{"formula": "monolayer CuGaP2S6 with a CuInP2S6-type structure", "case": "zero polar displacement, clamped to the polar-phase cell", "xc": "r2SCAN", "remark": "not checked against measurements", "energy relative to the polar phase [meV per 10-atom cell]": 275.34}
{"formula": "monolayer CuSbP2S6 with a CuInP2S6-type structure", "case": "nonpolar reference, fully relaxed", "xc": "PBEsol", "remark": "not checked against measurements", "energy relative to the polar phase [meV per 10-atom cell]": 190.79}